First-principles data

We ran r2SCAN meta-GGA on AuNi3C in Pm-3m, No. 221 and found that its lattice parameter a is 3.810 Å. When a neutral Te vacancy (site 2 of 7) in Hg4Zn3Te7 in Cm (42-atom cell, from the pure elements) is calculated with r2SCAN meta-GGA, the defect formation energy is 1.8 eV. When a neutral vacancy on the palladium sublattice in BiAuPdPt in F-43m, No. 216 (relative to the pure elements, supercell of 32 atoms) is calculated with HSE06 hybrid DFT (remark: doubtful: it includes the strain energy of another functional's geometry), the defect formation energy is 0.4 eV. We ran TM on a cobalt-on-iridium substitution in IrSc2 in Fd-3m, No. 227 (site fraction 1/8) (remark: doubtful: it includes the strain energy of another functional's geometry) and found that its energy of substitution is 1.5 eV.